DFT results

crystal  symmetry  system  method  lowest zone-centre optic mode frequency (negative when imaginary) [cm⁻¹]
Ti2PdAg  Fm-3m  same cell size and shape as Sc2PdAg  r²SCAN  12.64
CoGaGe  F-43m  -  PET-OMat-S (machine-learned potential)  174.5